DFT results

Task: estimate the transition-state theory on optB88-vdW//r2SCAN+rVV10 (no better than guessing on published processes) result for the initial uptake of MoCl5 after the inhibitor 1,2,4-triazole (100 Pa; a full layer wherever it stays) on bare Mo(110) vs. amorphous Si3N4 (4.3 nm⁻² NH2, 4.3 nm⁻² NH) (gas-phase precursor at a pressure of 10 Pa) (remark: r2SCAN+rVV10 missed its lab check on sticking probabilities; first steps on ideal surfaces, not a film's selectivity; one patch of a glass that a learned potential made; the limits are for a further step that takes 1 s or no time; the slab has a lower form; this approach missed its lab check on selectivity; uptake on Mo(110) may be too high; uptake on Si3N4 may be too high).
Answer: minimum log10 ratio of the uptake rate on Mo(110) to that on Si3N4 at 400 °C 12.6, minimum log10 ratio of the uptake rate on Mo(110) to that on Si3N4 at 550 °C 11.4, upper bound on log10 of the uptake-rate ratio, Mo(110) to Si3N4, at 400 °C 16.7 and upper bound on log10 of the uptake-rate ratio, Mo(110) to Si3N4, at 550 °C 14.7